Simulation summary

Crystal; System; Functional; Remark; Vertical level above valence band of amorphous InGaZn4O7 (charge +1 to 0) [eV]; Relaxation energy after the vertical transition (charge +1 to 0) [eV]; Vertical level above valence band of amorphous InGaZn4O7 (charge 0 to +1) [eV]; Relaxation energy after the vertical transition (charge 0 to +1) [eV]; Mass-weighted displacement ΔQ between the charge states (+1/0) [amu^½ Å]
near-interface oxygen vacancy in a-Al2O3/a-InGaZn4O7; d = 6.7 Å from interface 2 into a-InGaZn4O7, first shell 1 Ga / 1 In / 1 Zn; HSE06; "one site in one model; a metastable level; the glass itself may hold the carrier; this method missed its lab check; includes rebonding"; 2.82; 1.26; 0.13; 1.43; 17.3